At the r2SCAN level, LiErGe (space group P-62m) shows an Er 5d partial density of states at the Fermi level per eV per Er atom of 0.064, a Ge 4s partial density of states at the Fermi level per eV per Ge atom of 0.001 and a Ge 4p partial density of states at the Fermi level per eV per Ge atom of 0.058.

According to r2SCAN+U+rVV10 shifted to the HSE06 gap, TlCuCrCl6 (space group C2) has a theoretical offset of the absorption onset above the band gap of 0.05 eV, an absorption threshold for vertical transitions at α = 10 μm⁻¹ of 2.42 eV, a direct optical absorption coefficient α at λ = 589 nm of 0.00 per μm and a maximum theoretical PV efficiency for a 0.5-micrometer-thick absorber (direct absorption only) of 15.1 %.

According to r2SCAN, BRh6Zr2 (space group #225) has a V/N of 14.3 Å3/atom.

According to r2SCAN+rVV10, C12H22N2O2S2 (space group #2) has a Pugh ratio (K/G) of 2.06, a longitudinal wave speed c_L of 4.08 km s⁻¹, a shear sound velocity of 2.21 km s⁻¹, a Debye-averaged speed of sound of 2.47 km s⁻¹, a Debye temperature θ_D of 362 K and a minimum lattice thermal conductivity of 1.1 W/m·K.

At the r2SCAN+U level, CrMgO6Y2 (space group #2) shows an electron m* at 3° relative to the a axis of 1.6 m₀, a m_e* at 9° from the (010) plane normal of 7.7 m₀ and an electron effective mass in a direction tilted 11 degrees from the perpendicular to the ab plane of 42 m₀.

According to r2SCAN, NSbTi3 (space group #63) has a number of electrons in occupied 3d states per Ti atom of 2.9, a centroid of the occupied Ti 3d PDOS (E_F = 0) of -2.18 eV, a number of electrons in occupied 5s states per Sb atom of 1.5, a centroid of the occupied Sb 5s PDOS (E_F = 0) of -10.80 eV, a number of electrons in occupied 5p states per Sb atom of 3.7 and a centroid of the occupied Sb 5p PDOS (E_F = 0) of -4.16 eV.

At the r2SCAN+U shifted to the HSE06 gap level, CrMgO5P (space group #15) shows an absorption threshold for vertical transitions at α = 1 μm⁻¹ of 4.14 eV, a theoretical offset of the absorption onset above the band gap of 0.13 eV, an absorption threshold for vertical transitions at α = 10 μm⁻¹ of 5.86 eV, a direct optical absorption coefficient α at λ = 589 nm of 0.00 per μm and a maximum theoretical PV efficiency for a 0.5-micrometer-thick absorber (direct absorption only) of 0.0 %.

According to r2SCAN+U, CoNiO6Y2 (space group #148) has a V_zz(Y) of 10.7 ×10²¹ V/m², a η_Q(Y) of 0.00, a V_zz(Ni) of 0.104 ×10²¹ V/m², a η_Q(Ni) of 0.00, a modulus of the nickel nuclear quadrupole coupling e²Qq/h of 0.408 MHz and a position of the highest-frequency peak in the nickel NQR spectrum of 0.204 MHz.

According to r2SCAN+U shifted to the HSE06 gap, MgZrV2O6 (space group P1) has a static refractive index n(0) of 2.12, a clamped-ion dielectric permittivity ε(∞) of 4.48, a refractive index at 589 nm of 2.20, a birefringence in the long-wavelength limit of 0.076, a 589 nm birefringence of 0.088 and an Abbe number of 13.

At the r2SCAN level, O6Ti2Zr (space group #1) shows a ΔH_f of -3.43 eV per atom.

At the r2SCAN+rVV10 level, Fr2Ni3S4 (space group #69) shows a CBM effective mass of 1.20 m₀.

According to r2SCAN, Be2F6Mg (space group #15) has a mean net atomic charge of Mg from Bader analysis of 1.80 e, a mean net atomic charge of Be from Bader analysis of 1.79 e and a mean net atomic charge of F from Bader analysis of -0.90 e.